capacitor at V = 0 (film: wurtzite Al<sub>0.67</sub>Sc<sub>0.33</sub>N (0001), both electrodes: CoAl (001) with Co termination), film thickness: 8 cation planes, alloy order: zigzag minority-cation chains, electrodes: CsCl-type CoAl strained to the film, interfaces: abrupt, single domain by HSE06 band edges on the r²SCAN+rVV10 line-up (remark: this method missed its lab check; sensitive to spin) → electron SBH at the interface on the tail side of the polarization vector 1.98 eV, n-type SBH (polarization into the interface) 0.74 eV, Schottky barrier for holes Φ<sub>Bp</sub> (P away from the contact) 1.93 eV, hole Schottky barrier height with polarization pointing toward the interface 3.17 eV